Calculated properties

Q: What does HSE give for NaLiCa2Br6 (R3) (cell parameters taken from NaLiCa2Cl6)?
A: The calculated minimum direct energy gap is 6.336 eV.

Q: What does r²SCAN give for Pd5In (Cmmm) (+1.2% shear strain between [010] and [100])?
A: The ⟨dNN⟩ is 2.763 Å, the shortest Pd–neighbor distance in the first coordination shell is 2.750 Å and the longest Pd–X distance (X = first-shell neighbor) is 2.825 Å.

Task: estimate the r²SCAN result for Co3N (P6322) ((10-10) biaxial strain, ε = +0.8%).
Answer: net magnetic moment μ 0.94 μB/atom

Task: estimate the TASK result for SrPtBr6 (R-3m).
Answer: harmonic mean of the directional hole effective masses 1.968 m0